{"compound": "δ-Ni2Si(100) slab in which one Si atom 3.1 Å below the Ni-terminated surface is replaced by W", "system": "lattice parameters b < a < c", "method": "BEEF-vdW on rescaled rev-vdW-DF2 geometries", "remark": "the same calculation in rev-vdW-DF2 missed its lab check on pure metals; the clean slab may be magnetic", "E_f(W_Si) with respect to solid W and Si [eV]": 2.82}
{"compound": "c-Si", "system": "Fe_i–Zn_Si complex, charge 0, spin 2, about Cs symmetry, nucleus: Zn with 4 Si at 2.29 to 2.48 Å and 1 Fe at 2.41 Å, part of the defect, 2.41 Å from the atom with the most spin", "method": "PBEsol on HSE06 geometries", "remark": "the isotropic part lacks core polarization", "a_iso(⁶⁷Zn) [MHz]": 0.39, "⁶⁷Zn dipolar hyperfine coupling T (A∥ = a_iso + 2T) [MHz]": -0.81}
{"compound": "monoclinic HfO2", "space_group": "P21/c", "system": "interstitial N, charge 0, spin 1/2, about C1 symmetry, nucleus: O with 4 Hf at 2.16 to 2.25 Å, 2.76 Å from the atom with the most spin", "method": "hybrid DFT (HSE06)", "integrated p spin density inside the atomic PAW sphere [electrons]": 0.022}
{"compound": "polar o-phase Hf0.5Zr0.5O2 (Pca2_1) doped with Ca on 3.12% of cation sites, with 1.56% of the O sites vacant for charge compensation and a further 1.56% vacant uncompensated", "system": "fully relaxed, one Zr16Hf15CaO62 SQS, uniform switching through the tetragonal P4_2/nmc structure", "method": "r2SCAN+rVV10", "remark": "not checked against measurements", "polarization reversal barrier [meV per formula unit]": 51.0, "relative energy of the reversed state (initial state = 0, dopants not redistributed) [meV per formula unit]": 22.5, "spontaneous polarisation along c, taken as half the switched charge [μC/cm2]": 48.7}
{"compound": "amorphous Ga-Zn oxide (Ga:Zn = 5:1)", "system": "O atom (bonded to 4 Ga at 1.97 to 2.15 Å), defect-free, quenched sample 1", "method": "r2SCAN with semicore states", "remark": "such values missed their lab check; a learned potential made the glass", "¹⁷O quadrupole coupling constant (C_Q) [MHz]": -1.03}
{"compound": "hydroxylated wurtzite ZnO(10-10), with 3.0 terminal OH, 3.0 bridging OH and 3.0 H2O per nm²", "system": "reaction O-H* + SiMe3(NMe2) → O-SiMe3* + HNMe2 (first ligand exchange), surface supercell of 1.34 nm²", "method": "RPBE//r2SCAN+rVV10", "remark": "not checked against measurements", "adsorption energy of the reactant before it reacts (negative values mean binding) [eV]": 0.26, "reaction energy from separated reactants to separated products [eV]": -0.04, "E(separated products, best site found) − E(separated reactants) [eV]": -0.40, "energy of the adsorbed products relative to the separated reactants, before desorption [eV]": 0.51, "desorption energy E_des (gaseous product) [eV]": -0.55}
{"compound": "lone Ru adatom on the Au-alloyed Co(0001) surface, with Au in 25% of top-layer sites", "method": "RPBE", "remark": "not checked against measurements; the added element's arrangement is assumed", "hopping diffusion barrier E_hop along the lowest-barrier direction [eV]": 0.882, "exchange diffusion barrier with a surface atom [eV]": 1.357}
{"compound": "bare Ir(111)", "system": "C atom (bonded to O and 2 C) of intact adsorbed acetone, coverage 0.98 per nm²", "method": "r2SCAN ΔSCF on r2SCAN+rVV10 geometries", "C 1s core-electron binding energy (CEBE) from E_F on a scale anchored to one measured line [eV]": 285.96}
{"compound": "pristine CoSi2(111) terminated by a complete Si–Co–Si triple layer", "system": "C atom (in C2F3O; bonded to O and C, and to Co of the surface) of reacted CF3COOH (split into OH (on Co and Si) and C2F3O (on Co and Si)), adsorbate coverage of 0.91 per nm²", "method": "r2SCAN ΔSCF on r2SCAN+rVV10 geometries", "remark": "its lab check passed, but had no case like this; other products may be lower", "C 1s core-electron binding energy (CEBE) from E_F on a scale anchored to one measured line [eV]": 285.01}
{"compound": "gas-phase reaction SiBr2I2 → SiBr2 + I2", "method": "r2SCAN-D4//PBE0-D3(BJ)", "remark": "not checked against measurements", "heat of reaction, ΔH, at 298 K [kJ mol⁻¹]": 287.1}
{"compound": "Li4RhH5", "space_group": "I4/mmm", "system": "r2SCAN structure", "method": "PBEsol + Boltzmann transport with a constant mean free path", "remark": "the same calculation in r2SCAN missed its lab check", "apparent Hall density at T = 295 K based on the magnitude of the average R_H [×10²² cm⁻³]": 2.98, "Hall mobility μ_H at 295 K per nanometer of mean free path [cm2/V·s]": 1.16}
{"compound": "polar Pca2₁ phase of HfO2 with 18.8 cat.% Cr and compensating vacancies on 4.69% of O sites", "system": "fully relaxed Hf26Cr6O61 supercell, one special quasi-random structure", "method": "hybrid DFT (HSE06)", "remark": "not checked against measurements", "lattice parameter a [angstrom]": 5.201, "b-axis lattice constant [angstrom]": 5.016, "unit-cell dimension along the c axis [angstrom]": 5.046}